DFT results

compound & space group & case & theory & remark & result \\
\hline
ZrV2B2 & I4/mmm & (100) surface, 5.1 Å film & PBEsol+SOC & - & electronic density of states near the Fermi level (within about 0.2 eV) 0.845 states/eV per atom; largest single-site spin moment (m$_{max}$) 0.495 Bohr magnetons; largest orbital moment magnitude on any atom 0.010 Bohr magnetons \\
Bi$_{2}$AuPt & R$\bar{3}$m & - & r2SCAN+rVV10 & - & electronic density of states near the Fermi level (within about 0.2 eV) 0.432 states/eV per atom; average electron speed at the Fermi level 9.442 10⁵ m/s \\
TiZn & P4/mmm & (101) surface, 13.5 Å film & LDA (VWN) & - & electronic density of states near the Fermi level (within about 0.2 eV) 1.248 states/eV per atom \\
AgAu$_{2}$Nb & P4/mmm & (110) slab, film 6.1 angstroms in thickness & DFT (PBEsol) & - & electronic density of states near the Fermi level (within about 0.2 eV) 0.670 states/eV per atom \\
Y5PtSe4 & I4/mmm & - & DFT (PBEsol) & doubtful & electronic density of states near the Fermi level (within about 0.2 eV) 0.495 states/eV per atom \\
FeYB & P4/nmm & (100) slab, film 12.3 angstroms in thickness & r2SCAN meta-GGA & doubtful & electronic density of states near the Fermi level (within about 0.2 eV) 0.630 states/eV per atom; spin polarisation near the Fermi level -25.90 %; largest single-site spin moment (m$_{max}$) 1.494 Bohr magnetons \\
GaPt$_{2}$Si & P2$_{1}$/m & - & HSE06 hybrid DFT & - & electronic density of states near the Fermi level (within about 0.2 eV) 0.180 states/eV per atom \\
AlCuNi & Cmcm & (010) slab, film 17.6 angstroms in thickness & N12 & - & electronic density of states near the Fermi level (within about 0.2 eV) 0.413 states/eV per atom \\
Co$_{2}$NbMg & Fm$\bar{3}$m & (110) slab, film 8.4 angstroms in thickness & DFT (PBEsol) & - & electronic density of states near the Fermi level (within about 0.2 eV) 0.885 states/eV per atom; largest single-site spin moment (m$_{max}$) 0.000 Bohr magnetons \\
MoW$_{2}$Ta & F$\bar{4}$3m & (110) slab, film 6.7 angstroms in thickness & HISS+SOC & - & electronic density of states near the Fermi level (within about 0.2 eV) 0.625 states/eV per atom \\
AlCu$_{2}$Sc & Fm$\bar{3}$m & (110) slab, film 4.3 angstroms in thickness & rVV10 & - & electronic density of states near the Fermi level (within about 0.2 eV) 0.534 states/eV per atom \\
Ag$_{2}$Au$_{2}$Mg$_{3}$ & R$\bar{3}$m & (0001) slab, film 6.7 angstroms in thickness & HSE06 hybrid DFT & - & electronic density of states near the Fermi level (within about 0.2 eV) 0.299 states/eV per atom \\
Hf4NiGe & I422 & - & r2SCAN meta-GGA & - & electronic density of states near the Fermi level (within about 0.2 eV) 1.090 states/eV per atom \\
Al$_{6}$Cu$_{3}$Ir & P3m1 & - & DFT (PBEsol) & - & electronic density of states near the Fermi level (within about 0.2 eV) 0.181 states/eV per atom; Hill shear modulus 81.12 GPa; VRH-averaged elastic modulus E 200.8 GPa; C$_{11}$ 231.2 GPa; C$_{12}$ 88.20 GPa; C$_{13}$ 49.99 GPa \\
Ta2NbAl2 & - & (100) film, about 14 Å thick (on the ordered crystal's own axes), with Zn for the outermost Al & DFT (PBEsol) & - & electronic density of states near the Fermi level (within about 0.2 eV) 0.757 states/eV per atom \\
GaHf$_{2}$N & P6$_{3}$/mmc & (10$\bar{1}$0) slab, film 13.8 angstroms in thickness & r2SCAN+SOC & - & electronic density of states near the Fermi level (within about 0.2 eV) 0.475 states/eV per atom \\